## the reaction RuF5* → RuF4* + F* on Ru(0001) precovered with 9.8 O per nm², 1.02 nm² cell
r2SCAN+rVV10//rev-vdW-DF2 results
remark: the same calculation in rev-vdW-DF2 missed its lab check on clean surfaces' barriers; it binds differently on the clean surface
transition-state destabilisation relative to the clean surface, both energies referenced to the gas (positive = less stable): 2.83 eV

## *MoOCl4 → *MoCl4 + *O on CO*-precovered Mo(110), 10.7 CO* nm⁻², 1.12 nm² of surface per periodic cell
RPBE//rev-vdW-DF2 results
remark: the layer rearranges into a higher form than its reference, and a lower one may exist; only an estimate, as no saddle converged; it binds differently on the clean surface
transition-state destabilisation relative to the clean surface, both energies referenced to the gas (positive = less stable): 6.41 eV

## elementary step Rh(hfac)(CO)2* → Rh(hfac)(CO)* + CO* on Al-precovered Rh(211) (5.6 Al/nm²), 1.78 nm² cell, hfac: hexafluoroacetylacetonate
optB88-vdW//rev-vdW-DF2 results
remark: the same calculation in rev-vdW-DF2 missed its lab check on clean surfaces' barriers; it binds differently on the clean surface
transition-state destabilisation relative to the clean surface, both energies referenced to the gas (positive = less stable): -1.57 eV